Simulation summary

| formula | symmetry | system | theory | remark | result |
|---|---|---|---|---|---|
| otherwise hydrogen-covered silicon (001)-(2×1) surface | - | reaction Si4H10(g) → Si2H5* + Si2H5* (dissociative adsorption) at neighbouring atoms of two dimers in one row (bare Si and bare Si), 2.36 nm² supercell | rev-vdW-DF2//r2SCAN+rVV10 | not checked against measurements | ΔE_ads before reaction (negative if bound) -0.88 eV; ΔE_rxn from the separated reactants to the product -2.78 eV |
| β-Si3N4(0001) with surface group densities of 6.0 nm⁻² for OH and 6.0 nm⁻² for NH | - | etch step (*N)2(*NH)Si(OH) + HF(g) + H2O(g) → (*N)(*NH)SiF(OH) + *NH + H2O(g) (HF breaking the Si-N back bond (to *N), with H2O as the proton's relay), cell area 1.50 nm² | HSE06-D3(BJ)//r2SCAN+rVV10 with a CCSD(T) cluster correction | r2SCAN+rVV10 missed its lab check on barriers; a higher saddle may lie on the way; the saddle covers only a later part of the step; the saddle covers only part of the step; the surface is metastable, as it has a lower form | Ea,rev (from adsorbed products) 0.81 eV |
| zincite (ZnO) | - | Na replacing Zn neighboring Al replacing Zn (NaZn–AlZn), charge 0, C1 symmetry, local vibrational mode: the 2nd highest of 7, mainly a stretch of O-Al | HSE06 at r2SCAN's lattice | its lab check passed, but had no case like this | harmonic vibrational wavenumber 695 cm^-1 |
| wurtzite AlN | - | missing N atom neighboring Mg replacing Al (VN–MgAl), charge +1, spin 1/2, about Cs symmetry, nucleus: Al with 4 N at 1.84 to 1.90 Å, 3.16 Å from the atom with the most spin | r2SCAN on HSE06 geometries | - | ²⁷Al nuclear quadrupole coupling constant (NQCC) -4.27 MHz; Voronoi atomic spin population ρ 0.002 electrons |
| wurtzite GaN | - | Ga self-interstitial neighboring Cd replacing Ga (Ga_i–Cd_Ga), lowest-energy configuration for each charge state | HSE06 | not checked against measurements | relaxation volume in charge state 0 25.7 Å^3; slope of the defect formation energy versus biaxial strain in the (001) plane (tensile positive) for charge state 0 -269 meV/%; strain derivative of the defect formation energy for uniaxial stress along [100] (tensile strain positive), charge state 0, minimum over defect orientations -127 meV/%; strain derivative of the defect formation energy for uniaxial stress along [100] (tensile strain positive), charge state 0, maximum over defect orientations -74 meV/% |
| argutite (GeO2) | - | Mo replacing Ge (MoGe), charge 0, spin 1, about D2h symmetry, nucleus: O with 2 Ge at 1.86 to 1.88 Å and 1 Mo at 1.99 Å, 1.99 Å from the atom with the most spin, mean of 4 alike | DD-PBE0 on HSE06 geometries | - | ¹⁷O A_iso 1.62 MHz; ¹⁷O anisotropic hfi parameter (A∥ − a)/2 -2.31 MHz; nuclear quadrupole coupling constant of ¹⁷O 5.81 MHz; Voronoi atomic spin population ρ 0.066 electrons |
| the first intermediate in the aqueous oxidation of the Ge-Si bond of Ge(SiH3)(OH)F-SiH3 (a cluster model of SiGe) by H2O2 | - | 3 further explicit waters, etchant at 1 mol/L, multistep oxidation; at this point: with the bond whole | B3LYP-D4/C-PCM | - | Ge–Si_LG distance (LG: leaving group) 2.708 angstrom |
| In2O3:Mn (Ia-3, [Mn] = 9.5×10²⁰ cm⁻³, 3.12% of In sites) | - | dopants: neutral and periodic, site neighbors: 6 O, lattice: undoped r2SCAN, site symmetry: 2, SOC: off | LAK on r2SCAN geometries | not checked against measurements; another form is close in energy, and other methods may prefer it; other states lie between the host-like edges | calculated change in Eg with doping (host-like valence edge to host-like conduction edge) 0.059 eV |
| W | Im-3m | Cd migration by the vacancy mechanism, on W's site, paired with a vacancy of W | r2SCAN | - | q_Bader(Cd) at the transition state -0.11 e; transition-state cadmium magnetic moment 0 μB; saddle-point relaxation volume -1.8 Å^3; minimum Cd-W distance at the transition state 2.75 angstrom |
| Ti replacing Si at the coincidence heterointerface of the tetragonal polymorph of WSi2, (110) face, and the Ta-terminated (0001) face of WC-prototype TaN | - | 0.71 nm² of interface per solute atom, surface cell ratio 4:9, relative rotation 0.2°, residual TaN strain 3.1% / 2.3% | PBEsol | the same calculation in r2SCAN missed its lab check; an idealized interface, with no sites tried inside the TaN; the conductor would break within itself first | Rice-Wang embrittlement energy per solute atom, signed negative for embrittlers and positive for cohesion enhancers, solute ending up on the TaN fracture surface 1.76 eV |
| F_N defect in a freestanding h-BN monolayer | - | - | dielectric-dependent range-separated hybrid r2SCAN | a charge is only barely stable; such values missed their lab check | ε(2+/+) − Ev 1.18 eV; absolute (+2/+1) transition level (vacuum level = 0) -6.67 eV; ε(+/0) − Ev 1.31 eV; absolute (+1/0) transition level (vacuum level = 0) -6.54 eV |
| the reaction Si2H6* → SiH3SiH2* + H* on Si-terminated PtSi(011) (axes b < a < c) precovered with 4.4 PF3 per nm² | - | 1.58 nm² cell | rev-vdW-DF2 | this method missed its lab check on clean surfaces' barriers; the layer has a lower arrangement that the search missed; the barrier may be too high, as the path starts above the reactants' lowest state; counts from the reactant's rearranged layer; the top may be too high, as its layer is in a higher form than the reactant's; the search may have missed a lower arrangement of the layer | transition-state energy referenced to the vapor-phase reactant 1.12 eV; transition-state energy relative to that on the clean surface, both referenced to the gas phase 1.22 eV |
| ordered Hf0.5Zr0.5O2 | Pc, no. 7 | H interstitial neighboring W replacing Hf (H_i–W_Hf), total magnetic moment 1 μB for q = -2 and 0 μB for q = -3, metastable configuration at q = -3 | DD-r2SCAN | such values missed their lab check | structural relaxation energy of the q = -2 state from the atomic positions of the q = -3 state 0.81 eV; Huang–Rhys factor S for relaxation in charge state -2 from the geometry of charge state -3 23; effective phonon energy ħΩ in charge state -2, along the -2/-3 configuration coordinate 28 meV; structural relaxation energy of the q = -3 state from the atomic positions of the q = -2 state 0.73 eV; Huang–Rhys factor S for relaxation in charge state -3 from the geometry of charge state -2 20; effective phonon energy ħΩ in charge state -3, along the -2/-3 configuration coordinate 26 meV |
| oxygen interstitial near the heterointerface of an amorphous Al2O3 film on amorphous SiO2 | - | amorphous Al2O3 layer, 5.5 Å away from interface 2, bonded to 1 oxygen when the charge is +2 and to 2 aluminum when it is -2 | HSE06 | one site in one model; includes a wider rearrangement of the stack; not converged with the cell's size; this method missed its lab check | (+1/0) charge transition level above the a-Al2O3 VBM 1.61 eV; thermodynamic transition level (+1/0), energy below the conduction band minimum of amorphous Al2O3 3.83 eV; (+1/0) charge transition level above the a-SiO2 VBM 2.10 eV; thermodynamic transition level (+1/0), energy below the conduction band minimum of amorphous SiO2 5.37 eV |
| ferroelectric orthorhombic (Pca2_1) Hf0.5Zr0.5O2 with 1.56% uncompensated oxygen vacancies (per O site) | - | 0% biaxially strained (001) film, disorder represented by a single Hf16Zr16O63 SQS, concerted polarization flip, polar and spacer layers exchanging roles | LDA | the same calculation in r2SCAN+rVV10 missed its lab check; real films switch at far lower fields | intrinsic coercive field for forward switching, from the steepest slope of the energy path 14.4 MV/cm; intrinsic coercive field from max. dE/dP along the path, backward switching 12.4 MV/cm |
| Cr at the coincidence interface of Rh(111) with Ti-terminated TiN(111) | - | one solute atom per 1.00 nm², matched at 16:13 surface cells, rotated by 13.9°, TiN strained by -0.4% and -0.4% | r2SCAN | not checked against measurements; an idealized interface, with no sites tried inside the TiN | segregation energy at the preferred site with respect to the substitutional position in bulk Rh (negative = exothermic) 0.12 eV |
| the reaction SiHCl3* → SiHCl2* + Cl* on Co/Si-terminated CoSi(100) precovered with 1.9 (EtCp) per nm² | - | 1.56 nm² cell | optB88-vdW//rev-vdW-DF2 | not checked against measurements; it may split as it lands | ΔE_rxn (species adsorbed separately) -1.09 eV |
| zero-bias MIM junction of FE Hf0.5Zr0.5O2(001) (Pca2_1) with Mo(110) on both sides | - | 8 cation planes thick, ordered alloy, bcc Mo strained to fit the film, abrupt single-domain model, polarization counted from cubic fluorite, with Nb in place of all the outermost cations and 1/2 O added for each outermost cation at its top interface, at the bottom electrode | RPBE on r2SCAN+rVV10 geometries | the same calculation in r2SCAN+rVV10 missed its lab check; includes any change in the interface's bonding | change in electron barrier height on polarisation reversal (pointing away from the electrode minus towards it) 0.09 eV |
| clean rutile TiO2(110) | - | C atom (in C3H9Si; bonded to 3 H and Si; C-Si 1.86 Å; one of 2 alike) of reacted SiMe3Cl (split into C3H9Si (on O) and Cl (on Ti)), θ = 0.87 nm⁻² | r2SCAN ΔSCF on r2SCAN+rVV10 geometries | its lab check passed, but had no case like this; other products may be lower | C 1s binding energy (referenced to the vacuum level of the adsorbate-free surface, calibrated to one measured line) 289.12 eV |
| a-In–Ga–Zn–O with cation ratio In:Ga:Zn = 1:3:2 | - | O atom (bonded to 3 Ga; to 3 Ga and 1 Zn without the defect; 2.28 Å from the defect) at an O vacancy (charge 0; the missing O was bonded to 1 In, 2 Ga and 1 Zn; nearest metals In at 1.6 Å, Ga at 2.0 Å, Zn at 2.1 Å, Ga at 2.2 Å and Zn at 3.6 Å) | r2SCAN | such values missed their lab check; a learned potential made the glass | C_Q(¹⁷O) 3.84 MHz; electric-field-gradient (EFG) asymmetry η 0.78 |
| water-solvated [Hg(C2H3O2)2(H2O)2] complex | - | distorted seesaw, singlet, ligand bound by 2 carboxyl O; ligand, in any protonation state: acetate | ωB97M-V/SMD//B3LYP-D4 with no outer waters | - | energy of the highest occupied molecular orbital -10.346 eV; LUMO energy (may be a diffuse state) 0.258 eV; Gibbs energy of solvation in a continuum solvent -90.3 kJ mol⁻¹; dipole moment 4.77 D |
| polar o-HfO2 with 12.5% of the cations replaced by Tb and 3.12% of the O sites left vacant as compensation | - | stress-free, one SQS (Hf28Tb4O62), homogeneous switching, polar layers become spacers and spacers become polar | r2SCAN | not checked against measurements | energy barrier for polarization reversal 49.6 meV per formula unit; reaction energy of polarization switching, E_final − E_initial, without dopant rearrangement 42.1 meV per formula unit; Ps = ΔP/2 along the c axis 41.3 μC/cm² |
| wet-etch step in which water cleaves the Hf-O bond of HfF3-OSi(OH)3 (cluster model of Hf silicate) | - | hydrolysis in pure water, 3 additional explicit water molecules | ωB97M-V/SMD//B3LYP-D4 | this method missed its lab check; the metal has fewer neighbors than in many solids, so may react far more easily than its film; the metal may hold too few waters; ωB97M-V's barriers on metals are below measured ones; forms with a further bridge, which can be much lower, were left out | ΔG‡(25 °C, largest rise from reactants or any earlier minimum) 58.3 kJ mol⁻¹; log10 of the pseudo-first-order Eyring rate constant per bond in s⁻¹ at 25 °C in pure water 2.6 |
| monoclinic InGaZnO4 | P2/m, no. 10 | antisite Zn on the Ga sublattice neighboring N replacing O (ZnGa–NO), ordered cations, at the O site with nearest neighbours 2 Ga + 2 Zn (d_avg = 2.03 Å), spin moment 1 μB in the -1 charge state and 0 μB in the -2 charge state | DD-r2SCAN | the pair isn't bound at some charges | configuration coordinate displacement ΔQ for the -1/-2 transition 5.11 amu^½ Å; max. atomic displacement, -1/-2 0.36 angstrom |
| HF attack on the germanium model cluster GeH2(GeH3)-GeH3 with Ge–Ge bond rupture in aqueous solution | - | no extra explicit waters, [etchant] = 1 mol/L, direct path with no adduct formed | B3LYP-D4/C-PCM | this method missed its lab check; ωB97M-V's barriers for Ge and SiGe are far above those from measured etch rates | Gibbs free energy at 25 °C of the upper point relative to the lower point (points taken from the ωB97M-V barrier) 181.7 kJ mol⁻¹ |
| single Co adatom on Ge-substituted Mo(110) (Ge in 1/4 of the top layer) | - | - | transition-state theory on RPBE with r2SCAN+rVV10's prefactor | not checked against measurements; the added element's arrangement is assumed; the prefactor is assumed, and may be tenfold off | exchange frequency per pathway with a surface atom at 25 °C 610000 s⁻¹; exchange frequency per pathway with a surface atom at 100 °C 1.3e+07 s⁻¹; exchange frequency per pathway with a surface atom at 250 °C 4.4e+08 s⁻¹; exchange frequency per pathway with a surface atom at 400 °C 3.1e+09 s⁻¹ |
| F-terminated m-ZrO2(-111) (18.0 F nm⁻²) | - | ligand transfer F* + Ga(CH3)3 → CH3* + GaF(CH3)2, which hands CH3 to a top Zr atom (originally bonded to 5 F and 3 O), 1.33 nm² supercell | ωB97M-V//r2SCAN+rVV10 | r2SCAN+rVV10 missed its lab check on barriers; a lower path may exist; the starting site has a lower form; the surface is metastable, as it has a lower form | intrinsic activation energy (relative to the adsorbed reactant) 0.66 eV; energy of the TS referenced to the separated reactants 0.08 eV; reverse activation barrier relative to the adsorbed products 0.54 eV |
| a-In–Ga–Zn–O with cation ratio In:Ga:Zn = 5:1:6 | - | O atom (bonded to 2 In and 2 Zn; 3.10 Å from the defect) at interstitial H (charge -1; as H on metal; nearest metals Zn at 1.6 Å, In at 2.0 Å, Zn at 2.4 Å, Zn at 2.6 Å and Zn at 3.2 Å) | HSE06 on r2SCAN geometries | such values missed their lab check; a learned potential made the glass; usually not the lowest form at this charge; includes a lasting rearrangement of the glass | C_Q(¹⁷O) 2.18 MHz |
| amorphous In-Ga mixed oxide with a molar In-to-Ga ratio of 2:1 | - | O atom (bonded to 2 In and 2 Ga at 1.86 to 2.26 Å), no defects, quench #8 | LAK on r2SCAN geometries | such values missed their lab check; a learned potential made the glass | C_Q(¹⁷O) -2.34 MHz |
| amorphous In-Zn mixed oxide with a molar In-to-Zn ratio of 1:1 | - | O atom (neighbours Zn at 2.04 Å (which has 5 O), In at 2.11 Å (6 O), In at 2.18 Å (3 O), In at 2.23 Å (6 O); 3.4 Å from the defect) at an O vacancy (charge 0; the missing O was bonded to 2 In and 2 Zn; nearest metals In at 1.4 Å, Zn at 1.7 Å, In at 2.6 Å, Zn at 2.7 Å and Zn at 3.0 Å) | r2SCAN ΔSCF | not checked against measurements; a learned potential made the glass; it may ionize in a larger cell | oxygen 1s core-level binding energy minus its mean value in the film without defects -0.02 eV |
| SiH2CH3–H bond-breaking step SiH3CH3* → SiH2CH3* + H* on Si-terminated Mo3Si(110) with 3.0 CO nm⁻² preadsorbed | - | supercell area of 1.35 nm² | RPBE//rev-vdW-DF2 | - | transition-state energy relative to the adsorbed reactant 0.24 eV; transition-state energy relative to the separately adsorbed products 0.27 eV; transition-state energy referenced to the vapor-phase reactant -0.46 eV; transition-state energy relative to that on the clean surface, both referenced to the gas phase -0.02 eV |
| SiH3SiH2SiH2–H bond-breaking step Si3H8* → SiH3SiH2SiH2* + H* on Si-terminated NbSi2(10-12) with 3.9 N(CH3)2 nm⁻² preadsorbed | - | supercell area of 1.53 nm² | harmonic transition-state theory on rev-vdW-DF2 | this method missed its lab check on clean surfaces' barriers; an adsorbed state may be short-lived; it may split as it lands; the surface itself rearranges; the layer rearranges into a higher form than its reference, and a lower one may exist | log10 k_fwd (s⁻¹) at 200 °C 10.9; log10 k_fwd (s⁻¹) at 300 °C 10.6; log10 k_fwd (s⁻¹) at 400 °C 10.4 |